Computed values

At the PBEsol ΔSCF on HSE06 geometries level, an O atom (bonded to 4 Al at 1.77 to 2.15 Å; 4.8 Å from the defect's centre; 5.0 Å into the amorphous Al2O3 from the interface) at an O vacancy (charge +2; 0.8 Å into the amorphous Al2O3 from the interface) in a stack of Al2O3 film on a cation-terminated (001) In0.5Ga0.5As substrate (remark: atoms' shifts narrowly missed their lab check; one small model of the interface; the alloy is an ordered stand-in; atoms move off their sites) shows an O 1s core-level shift relative to the same atom in the defect-free structure of 1.21 eV, an initial-state component of the O 1s CLS vs. the same atom in the defect-free cell of 1.43 eV and a final-state contribution to the O 1s core-level shift relative to the same atom without the defect of -0.22 eV.